Calculated properties

- AuAgK4Br10 (P4mm, no. 99): HSE06 calculated band gap 0.64 eV
- Ga3InAl2PAs5 (R3, no. 146): HSE06 (remark: doubtful) calculated band gap 1.40 eV
- CuGeNO (010) (Pmc21, no. 26), 13.5 Å film: r2SCAN calculated band gap 0.87 eV
- AlZn (P4/mmm, no. 123): PBEsol calculated band gap 0.00 eV
- AuSrP (100) (Cmc21, no. 36), 12.0 Å film: HSE12s calculated band gap 0.99 eV
- HfTiS4 (C2/m): HISS calculated band gap 1.53 eV
- VCsCl6 (C2/m, no. 12): HSE06 calculated band gap 2.07 eV
- Sc4SbBi3 (P2/c, no. 13): r²SCAN+SOC calculated band gap 0.00 eV
- h-BN (P63/mmc, no. 194): r²SCANh calculated band gap 5.52 eV; vs measured: band gap 6.0 eV (hexagonal (α-BN), approximate)
- IrTi, (010) thin film, about 8 Å thick ({110} on the underlying tetragonal axes): rev-vdW-DF2 calculated band gap 0.00 eV
- CuCo (11-20) (R-3m, no. 166), 3.7 Å film: HSE06 calculated band gap 0.00 eV
- Pd2S3 (Pmmn), sheet, 2 layers: HISS calculated band gap 1.81 eV
- LaRhGeO (P4/nmm), (101) surface, 11.1 Å film: r2SCAN calculated band gap 0.00 eV
- YbCsI3 (001) (Pnma, no. 62), 12.5 Å film: HSE06 (remark: 4f levels left out) calculated band gap 4.68 eV
- AlGa2Y6 (10-10) (P-62m, no. 189), 13.5 Å film: HSE06 calculated band gap 0.00 eV
- K2TlCl3 (Immm), (001) surface, 6.7 Å film: HSE06 calculated band gap 4.42 eV
- Bi2AgPt (10-10) (P-3m1, no. 164), 11.5 Å film: mBEEF calculated band gap 0.00 eV
- Pt2Co5Cu (Cmmm): HSE06 (remark: doubtful: it relaxed to a cell whose proportions differ from the given one's by over 8%) calculated band gap 0.00 eV
- B2AsP (Pmc21, no. 26): WC calculated band gap 0.84 eV
- GaIn4As2Sb3 (100) (I-4m2, no. 119), 6.7 Å film: r2SCAN calculated band gap 0.23 eV
- ZnHgMgTe3 (010) (Cm, no. 8), 6.7 Å film: PBEsol+D3 calculated band gap 1.60 eV
- BiYLa2Te2 (C2, no. 5): HSE06 calculated band gap 0.00 eV
- In2RbCsO2 (010) (Cm, no. 8), 7.1 Å film: r²SCAN+D3(BJ)-ATM (remark: doubtful: the cells may differ in a second way, such as a distortion that only some of them made, so their differences needn't come from the stated change) calculated band gap 1.36 eV
- GaAl3Pd2Pt2Zr4 (Imm2, no. 44): HSE06 calculated band gap 0.00 eV
- MnFe2 (P-3m1, no. 164): HSE06 (remark: doubtful) calculated band gap 0.00 eV
- NiAs-type BaO (11-20) (P63/mmc, no. 194), 7.5 Å film: r²SCAN+rVV10 calculated band gap 1.25 eV; vs measured: bulk BaO (rocksalt, Fm-3m): band gap 4.0 eV
- GaIn4PAs4 (010) (Cm, no. 8), 4.2 Å film: HSE06 calculated band gap 2.26 eV
- GaIn3Sb4Se4Te8 (Pm, no. 6): rev-vdW-DF2 calculated band gap 0.00 eV
- CuAgF6 (10-10) (R-3, no. 148), 6.1 Å film: r²SCAN+rVV10 calculated band gap 0.52 eV
- In2PtCu3Ce4 (Amm2, no. 38): HSE06 calculated band gap 0.00 eV
- Fe3RuTi4 (110) (P4/mmm, no. 123), 4.2 Å film: HSE06 calculated band gap 0.00 eV
- Ga2In2Te3S (Fmm2, no. 42): PBEsol calculated band gap 0.00 eV